{"formula": "Mo", "sg": "Im-3m", "case": "Mg-O pair (Mg on Mo's site and interstitial O), 108-site supercell", "xc": "r²SCAN", "remark": "not checked against measurements; the interaction reaches far, so further shells and periodic images may matter; only an order of magnitude, with no vibrational entropy", "log10 of the equilibrium pairing constant (the pairs' concentration over the product of the lone atoms', all per host atom, in dilute solution at 100 °C)": 17.8, "log10 of the equilibrium pairing constant (the pairs' concentration over the product of the lone atoms', all per host atom, in dilute solution at 400 °C)": 10.0}
{"formula": "Cu", "sg": "Fm-3m", "case": "Ru-Ti pair (Ru on Cu's site and Ti on Cu's site), 108-site supercell", "xc": "RPBE on rescaled r²SCAN geometries", "remark": "not checked against measurements; the interaction reaches far, so further shells and periodic images may matter; only an order of magnitude, with no vibrational entropy", "log10 of the equilibrium pairing constant (the pairs' concentration over the product of the lone atoms', all per host atom, in dilute solution at 100 °C)": 12.0, "log10 of the equilibrium pairing constant (the pairs' concentration over the product of the lone atoms', all per host atom, in dilute solution at 400 °C)": 7.1}